ωB97M-V//ωB97X-D3(BJ) run on intermediate of the gas-phase protolysis TiCpCl3 + N2H4 → Ti(NH2NH)CpCl2 + HCl, singlet state, with the old H-N and the new Ti-N as its only reacting bonds (remark: not checked against measurements) finished: enthalpy minus the summed enthalpies of the isolated reactants, all at 298 K = -23.1 kJ mol⁻¹
PBE0-D3(BJ)//ωB97X-D3(BJ) run on pre-reaction complex of the gas-phase insertion RhCl₃ + SiHCl → Rh(SiHCl₂)Cl₂, spin singlet (remark: not checked against measurements; a ground state's spin is unsure) finished: enthalpy minus the summed enthalpies of the isolated reactants, all at 298 K = -119.8 kJ mol⁻¹
PBE0-D3(BJ)//ωB97X-D3(BJ) run on gas-phase ligand-exchange intermediate (reactants Ti(CH₃)₃Br + Al(CH₃)₃, products Ti(CH₃)₄ + Al(CH₃)₂Br), singlet, containing both reactant and product bonds, off the reaction pathway (remark: not checked against measurements) finished: enthalpy minus the summed enthalpies of the isolated reactants, all at 298 K = -29.5 kJ mol⁻¹
PBE0-D3(BJ)//ωB97X-D3(BJ) run on reactant complex of the gas-phase silylation MoO2(acac)2 + SiH2Cl2 → MoO2(SiHCl2)(acac) + Hacac, singlet; Hacac: acetylacetone (enol), acac: acetylacetonate (remark: not checked against measurements) finished: enthalpy minus the summed enthalpies of the isolated reactants, all at 298 K = -27.7 kJ mol⁻¹
ωB97M-V//ωB97X-D3(BJ) run on the product complex of the gas-phase ligand exchange Ta((CH3)3CN)(N(CH3)2)3 + AlH(CH3)2 → TaH((CH3)3CN)(N(CH3)2)2 + Al(N(CH3)2)(CH3)2, singlet (remark: not checked against measurements) finished: enthalpy minus the summed enthalpies of the isolated reactants, all at 298 K = -193.0 kJ mol⁻¹
ωB97M-V//ωB97X-D3(BJ) run on gas-phase ligand-exchange intermediate (reactants NiCl₂ + In(CH₃)₃, products Ni(CH₃)Cl + In(CH₃)₂Cl), triplet state, old and new bonds both present (remark: not checked against measurements) finished: enthalpy minus the summed enthalpies of the isolated reactants, all at 298 K = -109.0 kJ mol⁻¹
ωB97M-V//ωB97X-D3(BJ) run on reactant complex of the gas-phase protolysis Al(CH3CH(CH3)O)(CH3)2 + PH3 → Al(CH3)2(PH2) + CH3CH(CH3)OH, spin singlet (remark: not checked against measurements) finished: enthalpy minus the summed enthalpies of the isolated reactants, all at 298 K = -32.8 kJ mol⁻¹
PW6B95-D3(BJ)//ωB97X-D3(BJ) run on reactant-side complex in the gas-phase protolytic ligand exchange VCl₄ + (CH₃)₂NNH₂ → V(CH₃N(CH₃)NH)Cl₃ + HCl, spin multiplicity 2 (remark: not checked against measurements) finished: enthalpy minus the summed enthalpies of the isolated reactants, all at 298 K = -76.6 kJ mol⁻¹
PBE0-D3(BJ)//ωB97X-D3(BJ) run on product complex of the gas-phase ligand exchange Sn(N(CH3)2)4 + BH3 → SnH(N(CH3)2)3 + BH2N(CH3)2, spin singlet (remark: not checked against measurements) finished: enthalpy minus the summed enthalpies of the isolated reactants, all at 298 K = -248.1 kJ mol⁻¹
r²SCAN-D4//ωB97X-D3(BJ) run on reactant complex of the gas-phase abstraction Hf(N(CH3)2)3Cp + OH → Hf(CH3NCH2)(N(CH3)2)2Cp + H2O, spin multiplicity 2 (remark: not checked against measurements) finished: enthalpy minus the summed enthalpies of the isolated reactants, all at 298 K = -238.4 kJ mol⁻¹
ωB97M-V//ωB97X-D3(BJ) run on gas-phase Mo(CH₂CHCH₂)₄···Zn(C₂H₅)₂ adduct formed prior to ligand exchange to Mo(CH₂CHCH₂)₃(C₂H₅) and Zn(CH₂CHCH₂)(C₂H₅), spin singlet (remark: not checked against measurements) finished: enthalpy minus the summed enthalpies of the isolated reactants, all at 298 K = -23.8 kJ mol⁻¹
r²SCAN-D4//ωB97X-D3(BJ) run on entrance-channel complex of the gas-phase Hf(CH₃O)₄ + Cl → Hf(CH₃O)₃(HCHO) + HCl abstraction, spin multiplicity 2 (remark: not checked against measurements) finished: enthalpy minus the summed enthalpies of the isolated reactants, all at 298 K = -111.2 kJ mol⁻¹
PBE0-D3(BJ)//ωB97X-D3(BJ) run on the reactant complex of the gas-phase abstraction Cu(Me-amd) + CH3 → Cu(CH3NC(CH3)NCH2) + CH4, doublet; Me-amd: N,N'-dimethylacetamidinate (remark: not checked against measurements) finished: enthalpy minus the summed enthalpies of the isolated reactants, all at 298 K = -169.4 kJ mol⁻¹
PW6B95-D3(BJ)//ωB97X-D3(BJ) run on the product complex of the gas-phase protolysis Ru(CH3)Cp(CO)2 + HCl → Ru(CH3)Cl(CO)2 + CpH, singlet (remark: not checked against measurements) finished: enthalpy minus the summed enthalpies of the isolated reactants, all at 298 K = 39.3 kJ mol⁻¹
ωB97M-V//ωB97X-D3(BJ) run on intermediate of the gas-phase abstraction Ti(N(CH3)2)2Cl2 + H → Ti(N(CH3)2)2Cl + HCl, doublet, with both the old and the new bonds, off the path (remark: not checked against measurements) finished: enthalpy minus the summed enthalpies of the isolated reactants, all at 298 K = -47.6 kJ mol⁻¹
PBE0-D3(BJ)//ωB97X-D3(BJ) run on product complex of the gas-phase protolysis Rh(EtCp)(cod) + HI → Rh(cod)I + EtCpH, singlet; EtCpH: 1-ethylcyclopentadiene, cod: 1,5-cyclooctadiene (remark: not checked against measurements) finished: enthalpy minus the summed enthalpies of the isolated reactants, all at 298 K = -45.8 kJ mol⁻¹
PBE0-D3(BJ)//ωB97X-D3(BJ) run on reactant complex of the gas-phase abstraction Sc(Me-amd)Cp2 + CH3 → Sc(CH3NC(CH2)NCH3)Cp2 + CH4, doublet; Me-amd: N,N'-dimethylacetamidinate (remark: not checked against measurements) finished: enthalpy minus the summed enthalpies of the isolated reactants, all at 298 K = -6.0 kJ mol⁻¹
PBE0-D3(BJ)//ωB97X-D3(BJ) run on the product complex of the gas-phase silylation Rh(CH2CHCH2)3 + Si2Cl6 → Rh(CH2CHCH2)2(SiCl3) + SiCl3CH2CHCH2, singlet (remark: not checked against measurements) finished: enthalpy minus the summed enthalpies of the isolated reactants, all at 298 K = -146.6 kJ mol⁻¹
r²SCAN-D4//ωB97X-D3(BJ) run on the reactant complex of the gas-phase abstraction Ti(CH3)Cl3 + SiH3 → Ti(CH3)Cl2 + SiH3Cl, doublet (remark: not checked against measurements) finished: enthalpy minus the summed enthalpies of the isolated reactants, all at 298 K = -14.9 kJ mol⁻¹
ωB97M-V//ωB97X-D3(BJ) run on product complex of the gas-phase protolysis Ir(acac)(CO)2 + HBr → IrBr(CO)2 + Hacac, singlet; Hacac: acetylacetone (enol), acac: acetylacetonate (remark: not checked against measurements) finished: enthalpy minus the summed enthalpies of the isolated reactants, all at 298 K = -58.7 kJ mol⁻¹
ωB97M-V//ωB97X-D3(BJ) run on entrance-channel complex of the gas-phase IrH(PF₃)₄ + H → Ir(PF₃)₄ + H₂ abstraction, spin multiplicity 2 (remark: not checked against measurements; strong spin-orbit coupling is left out) finished: enthalpy minus the summed enthalpies of the isolated reactants, all at 298 K = 0.5 kJ mol⁻¹
ωB97M-V//ωB97X-D3(BJ) run on product complex of the gas-phase protolysis Rh(MeCp)(chd) + HBr → Rh(chd)Br + MeCpH, singlet; MeCpH: 1-methylcyclopentadiene, chd: 1,3-cyclohexadiene (remark: not checked against measurements) finished: enthalpy minus the summed enthalpies of the isolated reactants, all at 298 K = -33.0 kJ mol⁻¹
ωB97M-V//ωB97X-D3(BJ) run on product complex for the gas-phase ligand-exchange reaction NbF₅ + GeH₄ → NbHF₄ + GeH₃F, spin singlet (remark: not checked against measurements) finished: enthalpy minus the summed enthalpies of the isolated reactants, all at 298 K = 57.3 kJ mol⁻¹
r²SCAN-D4//ωB97X-D3(BJ) run on intermediate of the gas-phase ligand exchange MnCp2 + AlCl3 → MnCpCl + AlCpCl2, sextet, with both the old and the new bonds (remark: not checked against measurements; a ground state's spin is unsure) finished: enthalpy minus the summed enthalpies of the isolated reactants, all at 298 K = -124.3 kJ mol⁻¹
ωB97M-V//ωB97X-D3(BJ) run on gas-phase ligand-exchange intermediate (reactants NbF₅ + Ga(CH₃)₃, products Nb(CH₃)F₄ + Ga(CH₃)₂F), 2S+1 = 1, both reactant-side and product-side bonds present (remark: not checked against measurements) finished: enthalpy minus the summed enthalpies of the isolated reactants, all at 298 K = -50.0 kJ mol⁻¹
r²SCAN-D4//ωB97X-D3(BJ) run on reactant complex of the gas-phase reaction Ru(cyclo[CHCHCHCHN])(EtCp) + Si(O)(OSiH3)3 → Ru(cyclo[C(CHCH3)CHCHCHCH])(cyclo[CHCHCHCHN]) + Si(OH)(OSiH3)3, doublet; second reactant: a molecular model of a non-bridging oxygen, which is an Si-O radical; surface modeled: silica (remark: not checked against measurements) finished: enthalpy minus the summed enthalpies of the isolated reactants, all at 298 K = -135.6 kJ mol⁻¹
r²SCAN-D4//ωB97X-D3(BJ) run on an intermediate of the gas-phase protolysis MoOCl3 + N2H4 → MoO(NH2NH)Cl2 + HCl, doublet, whose only reacting bonds are the old H-N and the new Mo-N, off the path (remark: not checked against measurements) finished: enthalpy minus the summed enthalpies of the isolated reactants, all at 298 K = -44.6 kJ mol⁻¹
r²SCAN-D4//ωB97X-D3(BJ) (ωB97X-V for some structures) run on gas-phase ligand-exchange intermediate (reactants NiCl₂ + SiH₂Cl₂, products NiHCl + SiHCl₃), triplet state, old and new bonds both present (remark: not checked against measurements) finished: enthalpy minus the summed enthalpies of the isolated reactants, all at 298 K = 9.2 kJ mol⁻¹
ωB97M-V//ωB97X-D3(BJ) run on product complex for the gas-phase ligand-exchange reaction Nb(CH₃)₃Cl₂ + BH₃ → NbH(CH₃)₂Cl₂ + BH₂CH₃, spin singlet (remark: not checked against measurements) finished: enthalpy minus the summed enthalpies of the isolated reactants, all at 298 K = -144.6 kJ mol⁻¹
PBE0-D3(BJ)//ωB97X-D3(BJ) run on product complex of the gas-phase protolysis Pt(MeCp)(CH3)3 + PH3 → Pt(CH3)3(PH2) + MeCpH, singlet; MeCpH: 1-methylcyclopentadiene (remark: not checked against measurements) finished: enthalpy minus the summed enthalpies of the isolated reactants, all at 298 K = 28.3 kJ mol⁻¹
PBE0-D3(BJ)//ωB97X-D3(BJ) run on gas-phase ligand-exchange intermediate (reactants Mo(CH₃)₂Cl₂ + Al(CH₃)₃, products Mo(CH₃)₃Cl + Al(CH₃)₂Cl), triplet state, old and new bonds both present (remark: not checked against measurements) finished: enthalpy minus the summed enthalpies of the isolated reactants, all at 298 K = -79.5 kJ mol⁻¹
PW6B95-D3(BJ)//ωB97X-D3(BJ) run on the reactant complex of the gas-phase insertion Al(CH3)2Cl + GeH2 → Al(GeH2Cl)(CH3)2, singlet (remark: not checked against measurements) finished: enthalpy minus the summed enthalpies of the isolated reactants, all at 298 K = -115.8 kJ mol⁻¹